Computed values

Task: estimate the DFT (LDA) result for Mn<sub>3</sub>Pd<sub>7</sub> (100) (#12) (d<sub>slab</sub> = 20.3 Å) (remark: not the ground state).
Answer: work function 4.53 eV

Task: estimate the DFT-HSE06 result for a (001)-oriented film of Sc<sub>5</sub>Bi<sub>4</sub>Se (thickness: approx. 15 Å, indexing: ordered cell, substitution: As for outermost Bi).
Answer: work function 3.44 eV